| compound | space group | theory | result |
|---|---|---|---|
| monoclinic AgAlSeS | Cc, monoclinic | DFT (r2SCAN) | bulk modulus 63 GPa |
| cubic Zr6Ni16Ge7 | Fm-3m, cubic | DFT (r2SCAN) | interband ε2 (3 eV) 14; interband ε2 (5 eV) 7.2 |
| cubic LaAg4Ga | F-43m, cubic | DFT (r2SCAN) | energy above hull 105 meV/atom; cohesive energy 3.24 eV/atom; density 8.63 g/cm³ |
| YRu2RhB2 | Cmmm | DFT (r2SCAN) | unscreened plasma energy of free electrons 4.33 eV; least unscreened plasma energy over polarisations 3.48 eV; lowest plasmon 18.23 eV; sunlight absorbed by an opaque piece 44 %; daylight through a 10 nm film 31 %; width of hyperbolic range 0.00 eV |
| Ba5Au3 | P63/mcm | DFT (r2SCAN) | volume 38.3 Å³ per atom |
| triclinic KAmHP3O10 | P-1, triclinic | DFT (r2SCAN) | formation energy -2.50 eV per atom |
| Sc5CuGa4 | P4/mmm | DFT (r2SCAN) | field gradient Vzz (Cu) 1.14 ×10²¹ V/m²; field gradient's asymmetry (Cu) 0.00; quadrupole coupling size (Cu) 6.06 MHz; highest NQR line (Cu) 3.03 MHz |
| orthorhombic Mg2Pd5Bi | Pbam, orthorhombic | DFT (r2SCAN) | interband ε2 (3 eV) 9.3; interband ε2 (5 eV) 5.8 |